DFT results

SrSnTe2 (R-3m, No. 166) | GW (G0W0@r²SCAN) | calculated lowest direct bandgap 1.792 eV